Q: What does r2SCAN give for a Zn atom (bonded to 4 O; 2.82 Å from the defect) at interstitial H (charge -1; as a hydroxyl; nearest metals Zn at 2.5 Å, Ga at 2.7 Å, Ga at 2.8 Å, Zn at 2.8 Å and In at 2.9 Å) in amorphous InGaZnO₄ generated with a cooling rate of 3 K/ps (remark: not checked against measurements; a learned potential made the glass; metals trap two of the electrons, and in HSE06 such forms are almost never as stable as charge +1; without the cell's charged background, about 0.2 eV higher per unit of positive charge; with the core hole its sign may differ)?
A: The ΔEB(Zn 1s, initial state) with respect to the pristine-film Zn average is 0.10 eV and the change in the atom's initial-state Zn 1s binding energy on introducing the defect is 0.08 eV.